First-principles data

We ran HSE06 (partly with r2SCAN force constants) + T-matrix and Boltzmann transport on Hf(Be) in bromellite (BeO) (charge state +2, free-carrier scattering neglected, directionally averaged) (remark: the same calculation in r2SCAN missed its lab check on dopants that give free carriers; the defect's scattering is probably a little low; rough, as a distortion around the defect is nearly unstable) and found that its threshold defect concentration (lowering the lattice thermal conductivity at 300 K by 10%) is 3.1e+18 cm⁻³ and its threshold defect concentration (lowering the lattice thermal conductivity at 300 K by 50%) is 4.5e+19 cm⁻³.
We ran PBEsol on the Σ35 (513)[11-2] symmetric tilt grain boundary in rock-salt HfN (remark: not checked against measurements) and found that its work of separation is 3.09 J/m².